formula; space group; system; functional; remark; result
C₈Si₆TaV; Pm; uniaxially strained by -1.5% along [100]; optB88-vdW; -; net magnetic moment μ 0.06 μB per atom
ordered Hf₁.₅Zr₀.₅Ni₂GaSb; C2; uniaxially strained by +1.2% along [001]; HSE; -; calculated band-gap energy 0.60 eV
CoNbPt₂; P4/mmm; -; RPA@r²SCAN; doubtful: it includes the strain energy of another functional's geometry; formation energy per atom -0.49 eV per atom
Al₄GaInSe₆; Cm; -; BLYP+D3; -; effective mass of electrons 0.33 mₑ
S; P2₁/c; (010)-plane biaxial strain: -1%; r²SCAN+D4; -; calculated direct band gap 2.597 eV
Al₄As₃Ga₂Sb₃; P3m1; -; r²SCAN; -; "harmonic mean of the directional hole effective masses 0.200 mₑ; Hill shear modulus 37.71 GPa; modulus of elasticity (Hill average) 94.41 GPa; C11 118.3 GPa; C12 40.50 GPa"
Pb3In2Zn2P4; P-3m1; -; PET-OMat-S (machine-learned potential); -; "Hill shear modulus 21.23 GPa; modulus of elasticity (Hill average) 55.69 GPa; C11 88.22 GPa; C12 30.41 GPa; C13 33.47 GPa; C33 73.19 GPa"
Ba₂O₆PbZr; C2/m; -; r²SCAN; -; "strong optical absorption onset E_onset at 10 μm⁻¹ 3.554 eV; R(589 nm) 15.14 %; index of refraction at 589 nm 2.274; 589 nm extinction coefficient 0.000; index of refraction at 193 nm 2.674; 193 nm extinction coefficient 1.336"
Cd₆Cu; R3̄; at the lattice parameters of Ag₆Cu; PBEsol+SOC; -; D(E) averaged from about 0.2 eV below to about 0.2 eV above E_F 0.321 states/eV per atom
BaO₃Zn₂; Immm; at the lattice parameters of SrZn₂O₃; SevenNet-0 (machine-learned potential); -; bulk modulus B 161 GPa
HfO₃Zn; R3c; -; vdW-DF; -; calculated direct band gap 3.557 eV
VS2H; R3m; +3% uniaxial strain along [1-100]; r²SCAN; -; harmonic mean of the directional hole effective masses 1.413 mₑ